First-principles data

* pseudomorphic Mo on Rh(111): rev-vdW-DF2 (remark: the same calculation in r2SCAN+rVV10 missed its lab check on wetting) energy per atom to add monolayer 1 from the unstrained bulk metal (negative if it wets) 0.17 eV, energy per atom to add monolayer 2 from the unstrained bulk metal 0.31 eV, energy per atom to add monolayer 3 from the unstrained bulk metal 0.38 eV, change in surface energy from the first monolayer, against the bulk metal 0.44 J/m², binding energy per atom of the first monolayer against free atoms (positive if bound) 6.59 eV, energy per atom to bury the first monolayer under the substrate's top layer -0.82 eV
* pseudomorphic Ru on Zn(0001): RPBE (remark: the same calculation in r2SCAN+rVV10 missed its lab check on wetting) energy per atom to add monolayer 1 from the unstrained bulk metal (negative if it wets) 1.05 eV, energy per atom to add monolayer 2 from the unstrained bulk metal -0.05 eV, energy per atom to add monolayer 3 from the unstrained bulk metal -0.08 eV, change in surface energy from the first monolayer, against the bulk metal 2.72 J/m², binding energy per atom of the first monolayer against free atoms (positive if bound) 4.92 eV, energy per atom to bury the first monolayer under the substrate's top layer -0.68 eV
* pseudomorphic Cu overlayer on fcc Co(111): r2SCAN+rVV10 (remark: this method missed its lab check on wetting) energy per atom to add monolayer 1 from the unstrained bulk metal (negative if it wets) -0.10 eV, energy per atom to add monolayer 2 from the unstrained bulk metal -0.05 eV, energy per atom to add monolayer 3 from the unstrained bulk metal 0.02 eV, change in surface energy from the first monolayer, against the bulk metal -0.30 J/m², binding energy per atom of the first monolayer against free atoms (positive if bound) 4.24 eV, energy per atom to bury the first monolayer under the substrate's top layer 0.41 eV
* coherently strained Os on W(110): GGA-PBEsol (remark: the same calculation in r2SCAN+rVV10 missed its lab check on wetting) energy per atom to add monolayer 1 from the unstrained bulk metal (negative if it wets) 0.16 eV, energy per atom to add monolayer 2 from the unstrained bulk metal 0.62 eV, energy per atom to add monolayer 3 from the unstrained bulk metal 0.44 eV, change in surface energy from the first monolayer, against the bulk metal 0.36 J/m², binding energy per atom of the first monolayer against free atoms (positive if bound) 9.30 eV
* coherently strained W on V(100): rev-vdW-DF2 (remark: the same calculation in r2SCAN+rVV10 missed its lab check on wetting) energy per atom to add monolayer 1 from the unstrained bulk metal (negative if it wets) 0.59 eV, energy per atom to add monolayer 2 from the unstrained bulk metal 0.31 eV, energy per atom to add monolayer 3 from the unstrained bulk metal 0.26 eV, change in surface energy from the first monolayer, against the bulk metal 1.07 J/m², binding energy per atom of the first monolayer against free atoms (positive if bound) 8.14 eV, energy per atom to bury the first monolayer under the substrate's top layer -0.43 eV
* coherently strained Ta on Al(110): GGA-PBEsol (remark: the same calculation in r2SCAN+rVV10 missed its lab check on wetting) energy per atom to add monolayer 1 from the unstrained bulk metal (negative if it wets) 1.23 eV, energy per atom to add monolayer 2 from the unstrained bulk metal -0.04 eV, energy per atom to add monolayer 3 from the unstrained bulk metal 0.25 eV, change in surface energy from the first monolayer, against the bulk metal 1.72 J/m², binding energy per atom of the first monolayer against free atoms (positive if bound) 7.71 eV, energy per atom to bury the first monolayer under the substrate's top layer -1.55 eV
* pseudomorphic V on Al(110): r2SCAN+rVV10 (remark: this method missed its lab check on wetting) energy per atom to add monolayer 1 from the unstrained bulk metal (negative if it wets) 0.69 eV, energy per atom to add monolayer 2 from the unstrained bulk metal 0.25 eV, energy per atom to add monolayer 3 from the unstrained bulk metal -0.09 eV, change in surface energy from the first monolayer, against the bulk metal 0.98 J/m², binding energy per atom of the first monolayer against free atoms (positive if bound) 4.22 eV, energy per atom to bury the first monolayer under the substrate's top layer -0.98 eV
* pseudomorphic Rh on Zr(0001): r2SCAN+rVV10 (remark: this method missed its lab check on wetting; the slab's magnetism may be an artefact) energy per atom to add monolayer 1 from the unstrained bulk metal (negative if it wets) -0.68 eV, energy per atom to add monolayer 2 from the unstrained bulk metal 1.45 eV, energy per atom to add monolayer 3 from the unstrained bulk metal 0.49 eV, change in surface energy from the first monolayer, against the bulk metal -1.20 J/m², binding energy per atom of the first monolayer against free atoms (positive if bound) 6.47 eV, energy per atom to bury the first monolayer under the substrate's top layer -0.24 eV
* coherently strained Mo on Au(100): r2SCAN+rVV10 (remark: this method missed its lab check on wetting) energy per atom to add monolayer 1 from the unstrained bulk metal (negative if it wets) 1.86 eV, energy per atom to add monolayer 2 from the unstrained bulk metal -0.13 eV, energy per atom to add monolayer 3 from the unstrained bulk metal 0.60 eV, change in surface energy from the first monolayer, against the bulk metal 3.55 J/m², binding energy per atom of the first monolayer against free atoms (positive if bound) 4.12 eV, energy per atom to bury the first monolayer under the substrate's top layer -1.17 eV
* coherently strained Ir on Ag(110): r2SCAN+rVV10 (remark: this method missed its lab check on wetting) energy per atom to add monolayer 1 from the unstrained bulk metal (negative if it wets) 2.39 eV, energy per atom to add monolayer 2 from the unstrained bulk metal -0.48 eV, change in surface energy from the first monolayer, against the bulk metal 3.26 J/m², binding energy per atom of the first monolayer against free atoms (positive if bound) 5.19 eV, energy per atom to bury the first monolayer under the substrate's top layer -0.76 eV
* coherently strained V on Ni(110): GGA-PBEsol (remark: the same calculation in r2SCAN+rVV10 missed its lab check on wetting; the program warned about an electronic state) energy per atom to add monolayer 1 from the unstrained bulk metal (negative if it wets) -0.05 eV, energy per atom to add monolayer 2 from the unstrained bulk metal 0.12 eV, energy per atom to add monolayer 3 from the unstrained bulk metal 0.19 eV, change in surface energy from the first monolayer, against the bulk metal -0.09 J/m², binding energy per atom of the first monolayer against free atoms (positive if bound) 6.02 eV, energy per atom to bury the first monolayer under the substrate's top layer -0.45 eV
* coherently strained Ta on V(100): GGA-PBEsol (remark: the same calculation in r2SCAN+rVV10 missed its lab check on wetting) energy per atom to add monolayer 1 from the unstrained bulk metal (negative if it wets) 0.04 eV, energy per atom to add monolayer 2 from the unstrained bulk metal 0.38 eV, energy per atom to add monolayer 3 from the unstrained bulk metal 0.23 eV, change in surface energy from the first monolayer, against the bulk metal 0.08 J/m², binding energy per atom of the first monolayer against free atoms (positive if bound) 8.89 eV, energy per atom to bury the first monolayer under the substrate's top layer 0.43 eV
* pseudomorphic Ti on Au(111): r2SCAN+rVV10 (remark: this method missed its lab check on wetting) energy per atom to add monolayer 1 from the unstrained bulk metal (negative if it wets) 0.26 eV, energy per atom to add monolayer 2 from the unstrained bulk metal -0.29 eV, energy per atom to add monolayer 3 from the unstrained bulk metal 0.13 eV, change in surface energy from the first monolayer, against the bulk metal 0.58 J/m², binding energy per atom of the first monolayer against free atoms (positive if bound) 4.61 eV, energy per atom to bury the first monolayer under the substrate's top layer -0.90 eV
* pseudomorphic V on clean Ti-terminated TiN(111): RPBE (remark: the same calculation in r2SCAN+rVV10 missed its lab check on wetting; the slab's magnetism may be an artefact) energy per atom to add monolayer 1 from the unstrained bulk metal (negative if it wets) 0.39 eV, energy per atom to add monolayer 2 from the unstrained bulk metal 0.01 eV, energy per atom to add monolayer 3 from the unstrained bulk metal 0.25 eV, change in surface energy from the first monolayer, against the bulk metal 0.81 J/m², binding energy per atom of the first monolayer against free atoms (positive if bound) 4.45 eV
* coherently strained Zn on Os(0001): rev-vdW-DF2 (remark: the same calculation in r2SCAN+rVV10 missed its lab check on wetting) energy per atom to add monolayer 1 from the unstrained bulk metal (negative if it wets) -0.80 eV, energy per atom to add monolayer 2 from the unstrained bulk metal -0.13 eV, energy per atom to add monolayer 3 from the unstrained bulk metal -0.04 eV, change in surface energy from the first monolayer, against the bulk metal -1.96 J/m², binding energy per atom of the first monolayer against free atoms (positive if bound) 1.90 eV, energy per atom to bury the first monolayer under the substrate's top layer 1.26 eV
* pseudomorphic Ti on bare TiN(111), ending in Ti: GGA-PBEsol (remark: the same calculation in r2SCAN+rVV10 missed its lab check on wetting; the slab's magnetism may be an artefact) energy per atom to add monolayer 1 from the unstrained bulk metal (negative if it wets) -0.03 eV, energy per atom to add monolayer 2 from the unstrained bulk metal -0.05 eV, energy per atom to add monolayer 3 from the unstrained bulk metal 0.08 eV, change in surface energy from the first monolayer, against the bulk metal -0.05 J/m², binding energy per atom of the first monolayer against free atoms (positive if bound) 5.85 eV
* pseudomorphic rhenium on a bare MgO (100) surface: rev-vdW-DF2 (remark: the same calculation in r2SCAN+rVV10 missed its lab check on wetting) energy per atom to add monolayer 1 from the unstrained bulk metal (negative if it wets) 4.01 eV, energy per atom to add monolayer 2 from the unstrained bulk metal -1.47 eV, energy per atom to add monolayer 3 from the unstrained bulk metal 1.10 eV, change in surface energy from the first monolayer, against the bulk metal 7.30 J/m², binding energy per atom of the first monolayer against free atoms (positive if bound) 4.07 eV
* coherently strained Mo on Al(111): r2SCAN+rVV10 (remark: this method missed its lab check on wetting) energy per atom to add monolayer 1 from the unstrained bulk metal (negative if it wets) 1.04 eV, energy per atom to add monolayer 2 from the unstrained bulk metal 0.14 eV, energy per atom to add monolayer 3 from the unstrained bulk metal 0.38 eV, change in surface energy from the first monolayer, against the bulk metal 2.43 J/m², binding energy per atom of the first monolayer against free atoms (positive if bound) 4.94 eV, energy per atom to bury the first monolayer under the substrate's top layer -1.11 eV
* coherently strained Pd on Rh(111): rev-vdW-DF2 (remark: the same calculation in r2SCAN+rVV10 missed its lab check on wetting) energy per atom to add monolayer 1 from the unstrained bulk metal (negative if it wets) -0.26 eV, energy per atom to add monolayer 2 from the unstrained bulk metal 0.00 eV, energy per atom to add monolayer 3 from the unstrained bulk metal 0.03 eV, change in surface energy from the first monolayer, against the bulk metal -0.65 J/m², binding energy per atom of the first monolayer against free atoms (positive if bound) 4.28 eV, energy per atom to bury the first monolayer under the substrate's top layer 0.47 eV
* pseudomorphic Ir on Mo(110): RPBE (remark: the same calculation in r2SCAN+rVV10 missed its lab check on wetting) energy per atom to add monolayer 1 from the unstrained bulk metal (negative if it wets) -0.46 eV, energy per atom to add monolayer 2 from the unstrained bulk metal 0.53 eV, energy per atom to add monolayer 3 from the unstrained bulk metal 0.25 eV, change in surface energy from the first monolayer, against the bulk metal -1.03 J/m², binding energy per atom of the first monolayer against free atoms (positive if bound) 6.99 eV, energy per atom to bury the first monolayer under the substrate's top layer 0.46 eV
* pseudomorphic Cu on clean W-terminated WC(0001): GGA-PBEsol (remark: the same calculation in r2SCAN+rVV10 missed its lab check on wetting) energy per atom to add monolayer 1 from the unstrained bulk metal (negative if it wets) -0.15 eV, energy per atom to add monolayer 2 from the unstrained bulk metal 0.11 eV, energy per atom to add monolayer 3 from the unstrained bulk metal 0.29 eV, change in surface energy from the first monolayer, against the bulk metal -0.34 J/m², binding energy per atom of the first monolayer against free atoms (positive if bound) 4.23 eV
* coherently strained Pd on Pt(110): r2SCAN+rVV10 (remark: this method missed its lab check on wetting; the slab's magnetism may be an artefact; this method wrongly makes the bulk metal magnetic) energy per atom to add monolayer 1 from the unstrained bulk metal (negative if it wets) -0.29 eV, change in surface energy from the first monolayer, against the bulk metal -0.42 J/m²
* coherently strained Pd on Al(111): r2SCAN+rVV10 (remark: this method missed its lab check on wetting; this method wrongly makes the bulk metal magnetic) energy per atom to add monolayer 1 from the unstrained bulk metal (negative if it wets) -0.71 eV, energy per atom to add monolayer 2 from the unstrained bulk metal 0.11 eV, energy per atom to add monolayer 3 from the unstrained bulk metal 0.10 eV, change in surface energy from the first monolayer, against the bulk metal -1.66 J/m²
* coherently strained Co on Re(0001): RPBE (remark: the same calculation in r2SCAN+rVV10 missed its lab check on wetting) energy per atom to add monolayer 1 from the unstrained bulk metal (negative if it wets) 0.04 eV, energy per atom to add monolayer 2 from the unstrained bulk metal 0.20 eV, energy per atom to add monolayer 3 from the unstrained bulk metal 0.24 eV, change in surface energy from the first monolayer, against the bulk metal 0.08 J/m², binding energy per atom of the first monolayer against free atoms (positive if bound) 4.32 eV, energy per atom to bury the first monolayer under the substrate's top layer 0.51 eV